vdW-DF-cx predicts that Y substituting for Mg (site 1 of 3) in Mg3Zn5O8 in P3m1 (1 in 9) (remark: doubtful: it includes the strain energy of another functional's geometry) has a ΔE_sub of -0.67 eV.
PBEsol predicts that Mo substituting for Nb (site 1 of 3) in Nb4As3P in C2 (1 in 16) has a ΔE_sub of 0.96 eV.
SevenNet-l3i5 (machine-learned potential) gives a vanadium-for-Hf substitution in HfSi2 in No. 70 (1/12 substitution) a ΔE_sub of 0.48 eV.
PBE predicts that an As-for-Ge substitution in CaGe2Pd2 in No. 139 (1/10 substitution) has a ΔE_sub of -0.09 eV.
rev-vdW-DF2 predicts that V substituting for Mo in NbMoSe2Te2 in P3m1 (1 in 4) has a ΔE_sub of 0.00 eV.
r2SCAN gives a Bi-for-Pb substitution in hunchunite (Au2Pb) (1/8 substitution) (remark: doubtful) a ΔE_sub of 0.04 eV.
PET-OMat-S (machine-learned potential) gives Mg substituting for Y in NaYS2 in R-3m (1 in 7) a ΔE_sub of 3.34 eV.
r2SCAN gives Li substituting for Na (site 1 of 2) in Na3Ag2Cl5 in C2/m (1 in 9) (remark: doubtful: it includes the strain energy of another functional's geometry) a ΔE_sub of 0.17 eV.
PBE predicts that a Sb-for-Ge substitution (site 1 of 2) in ordered Sn0.5Ge0.5Te in No. 160 (1/8 substitution) (remark: doubtful: it includes the strain energy of another functional's geometry) has a ΔE_sub of 0.60 eV.
PBE predicts that a Cl-for-S substitution in ordered MgSe0.75S0.25 in No. 221 (1/4 substitution) (remark: doubtful) has a ΔE_sub of 0.72 eV.
rSCAN gives a Mg-for-Li substitution in ferroelectric LiO3Ta in No. 161 (1/8 substitution) (remark: doubtful: it includes the strain energy of another functional's geometry) a ΔE_sub of 0.46 eV.
vdW-DF-C09 gives an As-for-Se substitution (site 3 of 3) in MoSSe3W in No. 156 (-2% (0001) epitaxial strain, dopant fraction 1/12) a ΔE_sub of 1.59 eV.
rev-vdW-DF2 predicts that Sb substituting for Te (site 2 of 4) in WMo3Te8 in P-6m2 (1 in 24) (remark: doubtful: it includes the strain energy of another functional's geometry) has a ΔE_sub of 1.09 eV.
r2SCAN+SOC predicts that a Pd-for-Pt substitution (site 2 of 3) in Al6NiPt3 in No. 156 (1/9 substitution) (remark: doubtful: it includes the strain energy of another functional's geometry) has a ΔE_sub of 0.63 eV.
PET-OMat-S (machine-learned potential) gives V substituting for Mo in WMoSe4 in P-6m2 (under -1.6% of biaxial strain in the (0001) plane, 1 in 4) (remark: doubtful: it includes the strain energy of another functional's geometry) a ΔE_sub of -0.12 eV.
PBE gives a Sn-for-Sb substitution in ordered AlP0.5Sb0.5 in No. 160 (1/7 substitution) a ΔE_sub of 1.15 eV.
PET-OMat-S (machine-learned potential) predicts that a Cu-for-Pt substitution in C2K2Pt in No. 164 (1/6 substitution) has a ΔE_sub of 1.29 eV.
MACE-MPA-0 (machine-learned potential) predicts that a Ga-for-Si substitution in MoSiTi in No. 46 (1/8 substitution) has a ΔE_sub of 1.01 eV.
PBE gives a Cl-for-O substitution in MnO in No. 166 (1/14 substitution) a ΔE_sub of 3.38 eV.
MACE-MPA-0 (machine-learned potential) gives a P-for-O substitution (site 4 of 6) in CdO6Zn5 in No. 156 (1/18 substitution) a ΔE_sub of 3.58 eV.
PET-OMat-S (machine-learned potential) gives a Tc-for-Re substitution in Cl4NRe in No. 79 (1/4 substitution) (remark: doubtful: it includes the strain energy of another functional's geometry) a ΔE_sub of 0.52 eV.
PBE predicts that a Ge-for-Si substitution in β-N4Si3 (1/12 substitution) has a ΔE_sub of 2.56 eV.
r2SCAN predicts that a Sb-for-Zn substitution (site 2 of 2) in ordered Mg0.25Zn0.75Te in No. 25 (1/12 substitution) has a ΔE_sub of 2.90 eV.
PBEsol+D3(BJ) gives a Be-for-Al substitution (site 1 of 5) in Al5As5Ga2Sb2 in No. 8 (1/15 substitution) (remark: doubtful: it includes the strain energy of another functional's geometry) a ΔE_sub of 0.78 eV.
PBE predicts that Pb substituting for As in SrPtAs in P63/mmc (1 in 8) (remark: doubtful) has a ΔE_sub of 1.66 eV.
r2SCAN predicts that an In-for-Ga substitution in AlB2GaN4 in No. 8 (1/4 substitution) (remark: doubtful: it includes the strain energy of another functional's geometry) has a ΔE_sub of 3.11 eV.
revPBE predicts that a Mo-for-Hf substitution (site 2 of 2) in ordered Hf0.75Ti0.25N in No. 2 (+1.5% biaxial strain in the (010) plane (cubic {110}), 1 in 12 substituted) (remark: doubtful: it includes the strain energy of another functional's geometry) has a ΔE_sub of 2.89 eV.
PBE gives S substituting for N in WC-type NbN in P-6m2 (1 in 18) (remark: doubtful: it includes the strain energy of another functional's geometry) a ΔE_sub of 2.08 eV.
MACE-MPA-0 (machine-learned potential) predicts that Sn substituting for Ge (next to 3 S) in Ge2SSe in Pmn21 (1 in 16) (remark: doubtful: it includes the strain energy of another functional's geometry) has a ΔE_sub of -0.40 eV.
MACE-MPA-0 (machine-learned potential) predicts that S substituting for Cl (site 3 of 3) in Cs5RbCl6 in P-3m1 (1 in 18) has a ΔE_sub of 2.74 eV.
PET-OMat-S (machine-learned potential) predicts that a Cd-for-Al substitution (next to 7 Al and 5 Ni) in Al5Ni3 in No. 12 (1/20 substitution) has a ΔE_sub of 1.22 eV.
PBEsol predicts that H substituting for O (1-fold site) in PbVO3 in P4mm (1 in 18) has a ΔE_sub of 3.79 eV.